First-principles data

We ran HSE06 on r2SCAN geometries on an O atom (neighbours Ga at 1.83 Å (which has 4 O), In at 1.99 Å (4 O), Zn at 2.04 Å (4 O); 2.85 Å from the defect) at an O vacancy (charge 0; the missing O was bonded to 2 In and 1 Zn; nearest metals In at 1.8 Å, Zn at 2.1 Å, In at 2.5 Å, Ga at 3.1 Å and Ga at 3.6 Å) in low-density a-InGaZnO4 (ρ = 5.24 g/cm³) (remark: such values missed their lab check; a learned potential made the glass) and found that its nuclear quadrupole coupling constant C_Q of ¹⁷O is 5.38 MHz and its asymmetry ηQ of the quadrupole coupling tensor is 0.84.